the reaction Ir(MeCp)(cod)(g) + 37/2 H2(g) → Ir(s) + 14 CH4(g) (cod: 1,5-cyclooctadiene) was studied in CCSD(T) with measured sublimation enthalpies, where its heat of reaction at 298 K (ΔH) equals -12.64 eV. Mo(CH₂CHCHCH₂)₃(g) + 24 N₂O(g) → Mo(s) + 12 CO₂(g) + 9 H₂(g) + 24 N₂(g) was studied in ωB97M(2) with measured sublimation enthalpies (remark: the same calculation in ωB97M-V missed its lab check), where its heat of reaction at 298 K (ΔH) equals -72.71 eV. the reaction Rh(CH2CHCHCH2)Cp(g) + 19/2 O2(g) → Rh(s) + 9 CO2(g) + 9/2 H2(g) + H2O(g) was studied in ωB97M(2) with measured sublimation enthalpies (remark: the same calculation in ωB97M-V missed its lab check), where its heat of reaction at 298 K (ΔH) equals -40.87 eV. Within ωB97M-V with measured sublimation enthalpies, the reaction Ru(acac)2(CO)2(g) + 3/2 CH3OH(g) → Ru(s) + Hacac(g) + 3 CH3CHO(g) + 5/2 CO(g) (Hacac: acetylacetone (enol), acac: acetylacetonate) (remark: this method missed its lab check) is found to have a heat of reaction at 298 K (ΔH) of 2.09 eV.